DFT (PBE) predicts that a two-dimensional (2D) nanosheet of TiPt2S2Se4 (remark: doubtful) has an E_vac − E_VBM of 5.5 eV.

DFT-LDA gives a sheet of Ga4Te2SeS (+1% uniaxial strain along a shortest lattice vector) an E_vac − E_VBM of 5.6 eV.

r2SCAN meta-GGA predicts that a two-dimensional (2D) nanosheet of MnBi2S4 has an E_vac − E_VBM of 5.8 eV.

DFT (PBEsol) gives a two-dimensional (2D) nanosheet of Sn2PtS2Se4 (+3.2% biaxial strain in its plane) (remark: doubtful) an E_vac − E_VBM of 6.0 eV.

TPSS gives a two-dimensional (2D) nanosheet of lead(II) oxide (PbO) an E_vac − E_VBM of 4.5 eV.

DFT (PBEsol) predicts that a two-dimensional (2D) nanosheet of HfZrS2Se2 (+3% biaxial strain in its plane) has an E_vac − E_VBM of 6.1 eV.

DFT (PBE) predicts that a sheet of Bi2Te2S has an E_vac − E_VBM of 5.5 eV.

WC gives a two-dimensional (2D) nanosheet of ordered PbS0.5Se0.5 (+1.5% biaxial strain in its plane) (remark: doubtful) an E_vac − E_VBM of 4.6 eV.

r2SCAN meta-GGA predicts that a two-dimensional (2D) nanosheet of WSSe (+0.8% biaxial strain in its plane) (remark: doubtful) has an E_vac − E_VBM of 5.9 eV.

DFT-LDA gives a sheet of Bi2Te2Se (+1.5% biaxial strain in its plane) an E_vac − E_VBM of 5.7 eV.

DFT (PBEsol) gives a sheet of AlCl3 (+1% biaxial strain in its plane) an E_vac − E_VBM of 7.9 eV.

HSEsol predicts that a two-dimensional (2D) nanosheet of NaSbSeTe (+2.4% uniaxial strain along a shortest lattice vector, other dimensions held) has an E_vac − E_VBM of 5.1 eV.

DFT (PBE) gives a two-dimensional (2D) nanosheet of In6TeS2Se3 (+1.2% biaxial strain in its plane) (remark: doubtful) an E_vac − E_VBM of 5.8 eV.

DFT (PBEsol) predicts that a two-dimensional (2D) nanosheet of Bi3SbTe6 (+3% biaxial strain in its plane) has an E_vac − E_VBM of 5.4 eV.

DFT (PBEsol) gives a sheet of GeSe (+1.2% uniaxial strain along a shortest lattice vector) an E_vac − E_VBM of 4.4 eV.

RPBE gives a two-dimensional (2D) nanosheet of ordered Cd0.75Zn0.25Br2 an E_vac − E_VBM of 6.9 eV.

SCAN predicts that a sheet of Sb2Te3 has an E_vac − E_VBM of 5.1 eV.

DFT (PBEsol) gives a two-dimensional (2D) nanosheet of GeSnS2Se2 (-1.2% biaxial strain in its plane) an E_vac − E_VBM of 5.7 eV.

PBE+D3 gives a two-dimensional (2D) nanosheet of gallium telluride (GaTe) an E_vac − E_VBM of 4.9 eV.

HSE03 gives a two-dimensional (2D) nanosheet of InSbSeTe2 (remark: doubtful) an E_vac − E_VBM of 5.0 eV.

DFT (PBEsol) gives a two-dimensional (2D) nanosheet of Hf2ZrS3Se3 (+0.5% uniaxial strain along a shortest lattice vector) an E_vac − E_VBM of 5.8 eV.

HSE06 hybrid DFT predicts that a two-dimensional (2D) nanosheet of GeBiSbTe4 (-2% biaxial strain in its plane) (remark: doubtful) has an E_vac − E_VBM of 4.7 eV.

vdW-DF-cx predicts that a two-dimensional (2D) nanosheet of WMoS2Te2 has an E_vac − E_VBM of 5.2 eV.

r2SCAN meta-GGA predicts that a two-dimensional (2D) nanosheet of KBiCl4 has an E_vac − E_VBM of 7.7 eV.

DFT (PBE) predicts that a two-dimensional (2D) nanosheet of indium monosulfide (InS) has an E_vac − E_VBM of 6.5 eV.

r2SCAN meta-GGA gives a sheet of Mo2SSe3 (+1% uniaxial strain in its plane, at right angles to a shortest lattice vector) (remark: doubtful) an E_vac − E_VBM of 5.5 eV.

DFT-LDA predicts that a two-dimensional (2D) nanosheet of molybdenum diselenide (MoSe2) has an E_vac − E_VBM of 5.6 eV.

r2SCAN meta-GGA gives a sheet of W3S5Se (+2.25% uniaxial strain along a shortest lattice vector) (remark: doubtful) an E_vac − E_VBM of 5.6 eV.

DFT (PBEsol) gives a two-dimensional (2D) nanosheet of HfSeTe (+6% biaxial strain in its plane) (remark: doubtful) an E_vac − E_VBM of 5.1 eV.

HSEsol predicts that a two-dimensional (2D) nanosheet of boron phosphide (BP) has an E_vac − E_VBM of 5.4 eV.

HSE06 hybrid DFT predicts that a two-dimensional (2D) nanosheet of ZrSeTe (remark: doubtful) has an E_vac − E_VBM of 6.1 eV.

WC predicts that a two-dimensional (2D) nanosheet of lead selenite (PbSeO3) (-1.5% biaxial strain in its plane) has an E_vac − E_VBM of 6.0 eV.